DFT results

crystal  theory  remark  C-N bond length in the transition state (breaking bond) [Å]  magnitude of the imaginary frequency at the transition state in the rigid-slab approximation [1/cm]  q_ads(TS), net Bader charge [e]  zero-point energy correction to the forward activation energy [eV]
breakdown of CH2NH already adsorbed on N/Ti-terminated TiN(100) into CH2* and NH*  rev-vdW-DF2  the barrier may be too low, as DFT didn't follow the whole path  3.27  10  -1.36  -0.19
the reaction CH3NH* → CH3* + NH* on Hf/N-terminated HfN(100)  rev-vdW-DF2  the program warned about an electronic state  2.07  528  -1.02  -0.17
HCN* → CH* + N* on C49 TiSi2(021) (Si-terminated, a < c < b setting)  rev-vdW-DF2  -  1.85  526  -2.80  -0.06
bond scission of adsorbed CH2N that gives CH2* and N* on molybdenum (111)  rev-vdW-DF2  -  1.90  502  -1.59  -0.12
surface dissociation step CH3CN* + * → CH3C* + N* on Al/Ni-terminated NiAl(110)  rev-vdW-DF2  -  2.02  342  -2.27  -0.06
elementary step CH3NC(CH3)N* → CH3CNCH3* + N* on the Ru/Si-terminated (110) surface of RuSi in the CsCl structure type  rev-vdW-DF2  -  1.94  217  -1.83  -0.06
CH3NH2* → CH3* + NH2* reaction on nickel-terminated δ-Ni2Si(100) (axes b < a < c)  rev-vdW-DF2  -  1.91  571  -0.05  -0.13
CH3N(CH2)CH3* → N(CH3)2* + CH2* on Al-terminated Al3Ta(110)  rev-vdW-DF2  -  2.37  252  -1.42  -0.15
breakdown of CH3NCH already adsorbed on Al/Co-terminated CoAl(110) into CH3N* and CH*  rev-vdW-DF2  -  1.91  456  -1.66  -0.08
elementary step CH3C(CH2)(CH3)NH2* + * → CH3C(CH2)CH3* + NH2* on Cu(111)  rev-vdW-DF2  -  2.39  267  -0.32  -0.13
reaction CN* → C* + N* on Si-terminated ZrSi2(021) (axes c < a < b)  rev-vdW-DF2  -  1.95  366  -3.17  -0.06
the reaction CNH2* → NH2* + C* on Al-terminated γ-TiAl(110)  rev-vdW-DF2  -  2.12  288  -2.37  -0.08
elementary step CH2NH* + * → CH2* + NH* on Ru(0001)  rev-vdW-DF2  -  1.88  644  -0.71  -0.13
the reaction (CH3)3CN* → CH3C(CH3)CH3* + N* on Si-terminated tetragonal WSi2(112)  rev-vdW-DF2  the saddle is mainly another motion than the bond's breaking  2.89  57  -1.76  -0.13
CH2NH2* → CH2* + NH2* on Si-terminated Mo3Si(110)  rev-vdW-DF2  -  2.24  283  -0.84  -0.15
elementary step CH3N(C)CH2CN(CH)CH3* + * → CH3N(C)CH2C* + CH3NCH* on Ni(111)  rev-vdW-DF2  -  1.89  351  -0.82  -0.05